At the HSE06 level, Sr2Ru4Si3Ge (Amm2) shows a volume per atom of 18.5 Å3/atom.

According to rVV10, ZnSn3O4 (Pmm2) (remark: without LO-TO splitting) has a maximum zone-center phonon frequency (no LO-TO splitting) of 509 1/cm.

At the RPA@r2SCAN level, PtRh2Ga (Cmmm) shows a formation energy of -0.38 eV per atom.

According to r2SCAN, CaCu4Cd (F-43m) (fixed CaCu4In cell) (remark: without LO-TO splitting) has a maximum zone-center phonon frequency (no LO-TO splitting) of 244 1/cm.

At the PBEsol level, ordered In0.75Ga0.25P (R3m) shows a lowest optical phonon frequency at Γ (imaginary shown as negative) of 44.48 1/cm, an average κL at room temperature of 33.09 W m-1 K-1, a lattice thermal conductivity perpendicular to the c axis at room temperature of 33.40 W m-1 K-1, a c-axis phonon thermal conductivity κph at room temperature of 32.48 W m-1 K-1 and a direction-averaged lattice contribution to the thermal conductivity at room temperature with every element isotopically pure of 33.52 W m-1 K-1.

According to SevenNet-0 (machine-learned potential), InSnSb (P3m1) (-1.5% uniaxial deformation along [0001]) (remark: without LO-TO splitting) has a maximum zone-center phonon frequency (no LO-TO splitting) of 102 1/cm.

At the r2SCAN level, VMo (Imma) shows a DOS near EF (about ±0.2 eV) of 0.706 states/eV per atom, an average Fermi velocity of 5.052 10⁵ m/s, an isotropically averaged Drude plasma energy of 6.485 eV and a direction-averaged ρλ of 7.462 10⁻¹⁶ Ω m².

At the SevenNet-l3i5 (machine-learned potential) level, Ba2TiMnSe6 (P-3m1) (under biaxial strain of +2.25% in the (0001) plane) (remark: not the ground state) shows a volume per atom of 26.7 Å3/atom.

At the PBEsol level, Sr2ZrAlO6 (Fm-3m) shows a DOS near EF (about ±0.2 eV) of 0.452 states/eV per atom, a Hill shear modulus of 87.35 GPa, a VRH-averaged elastic modulus E of 222.1 GPa, an elastic tensor component C11 of 298.8 GPa, an elastic tensor component C12 of 93.24 GPa and an elastic tensor component C44 of 78.36 GPa.

At the SevenNet-0 (machine-learned potential) level, CaScCu2Pb2 (P-3m1) (under biaxial strain of +1% in the (0001) plane) shows a volume per atom of 22.9 Å3/atom.

According to r2SCAN, MgHg5Se4Te2 (P3m1) has a calculated electronic band gap of 0.00 eV.

At the r2SCAN+D3(BJ) level, ZrTe2 (R-3m) (+2.4% uniaxial deformation along [11-20]) shows a DOS near EF (about ±0.2 eV) of 0.184 states/eV per atom, an average Fermi velocity of 4.073 10⁵ m/s, an E_strain of 3.876 meV atom⁻¹ and a tension-positive uniaxial stress of 1.588 GPa.